{"formula": "CsPbSb", "sg": "No. 160", "xc": "TASK", "hole eff. mass (directional harmonic avg.) [mₑ]": 0.434}